Simulation summary

- gas-phase dissociative electron attachment e⁻ + YCl2(NHMe) → YCl(NHMe) + Cl⁻: ωB97M-V//ωB97X-D3(BJ) (remark: not checked against measurements) 0 K thermochemical threshold energy 1.88 eV
- the gas-phase dissociative electron attachment e⁻ + MoCl3(OiPr) → MoCl2(OiPr)⁻ + Cl: PBE0-D3(BJ)//ωB97X-D3(BJ) (remark: not checked against measurements) 0 K thermochemical threshold energy 1.81 eV